formula & case & method & remark & barrier for the same area of wall without the defect [eV] \\
\hline
N substituting for O at the 180° domain wall on (010) in ferroelectric orthorhombic (Pca2_1) Hf$_{0.5}$Zr$_{0.5}$O$_{2}$ & with the tetragonal pattern kept and the polar layers in register, cations ordered in planes that alternate along c, at -1% biaxial strain across the polar axis, charge -1, defect at (0.25, 0.75, 0.25) of the non-polar parent's cell, 3-fold O site, one defect per 53 Å² of wall, wall moving with oxygen staying in its cation tetrahedron & r2SCAN+rVV10 & not checked against measurements & 0.097 \\
Sc on the Ti site at the 180° ferroelectric domain wall on the (100) plane in tetragonal BaTiO$_{3}$ & with a and b clamped to SrTiO3, charge -1, defect at (0.5, 0.5, 0.5) of the non-polar parent's cell, one defect per 65 Å² of wall, wall moving held flat & PBEsol on r2SCAN+rVV10 geometries & not checked against measurements & 0.335 \\
Mg substituting for Hf at the 180° domain wall on (100) in ferroelectric orthorhombic (Pca2_1) Hf$_{0.5}$Zr$_{0.5}$O$_{2}$ & with the tetragonal pattern reversed and the polar layers in register, cations ordered in planes that alternate along c, charge -2, defect at (0, 0, 0) of the non-polar parent's cell, one defect per 51 Å² of wall, wall moving with oxygen crossing the cation plane & HSE06 on r2SCAN+rVV10 geometries & not checked against measurements & 0.106 \\
Mg substituting for Hf at the 180° domain wall on (100) in ferroelectric orthorhombic (Pca2_1) HfO$_{2}$ & with the tetragonal pattern reversed and the polar layers in register, charge -2, defect at (0, 0, 0) of the non-polar parent's cell, one defect per 51 Å² of wall, wall moving with oxygen crossing the cation plane & LDA on r2SCAN+rVV10 geometries & not checked against measurements & 0.124 \\
Ti_Al at the 180° domain wall parallel to (10-10) in hexagonal wurtzite AlN & the zigzag inversion boundary IDB*, charge +1, one defect per 185 Å² of wall, wall moving held flat & r2SCAN on r2SCAN+rVV10 geometries & not checked against measurements & 6.017 \\
Gd substituting for Hf paired with an O vacancy at the 180° domain wall on (100) in polar orthorhombic (Pca2₁) HfO$_{2}$ & with the tetragonal pattern reversed and the polar layers in register, charge +1, defect at (0, 0, 0) and (0.25, -0.25, 0.25) of the non-polar parent's cell, 3-fold O site, one defect per 51 Å² of wall, wall moving with oxygen crossing the cation plane & r2SCAN+rVV10 & not checked against measurements & 0.097 \\